Calculations on InMe3 adsorbed on a free monolayer of WSe2 (coverage 0.66 per nm², intact) with r²SCAN+rVV10 yield a shortest bond from adsorbate In to surface Se of 3.15 angstrom.